First-principles data

Within r²SCAN, Sc2Mo3Ge4 (Pnma) is found to have a computed electronic band gap of 0.0 eV. tetragonal LiBaAgSiS$_4$ (I-4) was studied in r²SCAN, where its principal component of the electric field gradient at the barium site equals -1.83 ×10²¹ V/m², its EFG asymmetry (Ba) equals 0.00, its Ba quadrupolar coupling constant C$_Q$ (absolute value) equals 10.5 MHz, its highest pure quadrupole resonance frequency of barium equals 5.23 MHz, its principal component of the electric field gradient at the silicon site equals 0.25 ×10²¹ V/m² and its EFG asymmetry (Si) equals 0.00. trigonal K$_3$LiMn$_2$Br$_9$ (P-3m1) was studied in r²SCAN+U+rVV10, where its density of electronic states at ε$_F$ equals 0.12 per eV per atom. orthorhombic La$_3$Cu$_2$Al$_3$ (Cmcm) was studied in r²SCAN, where its average QTAIM charge of La equals 1.15 e, its average QTAIM charge of Cu equals -1.37 e and its average QTAIM charge of Al equals -0.23 e. BaPdAu (P-6m2) was studied in r²SCAN, where its colour parameter L* equals 68, its a* equals 0.00, its colour coordinate b* equals -5 and its C*$_{ab}$ equals 5. monoclinic Li$_3$Tb$_2$DyS$_6$ (C2/m) was studied in r²SCAN, where its E(VB) − E(VB−1) equals 0.08 eV. Within r²SCAN, monoclinic Sr$_2$Zn$_2$Sn (C2/m) is found to have a λ$_{dip}$ (reflectance) of 630 nm and a reflectance at the dip of 48 %. monoclinic Zr$_4$VSe$_8$ (C2/m) was studied in r²SCAN, where its density of electronic states at ε$_F$ equals 0.37 per eV per atom.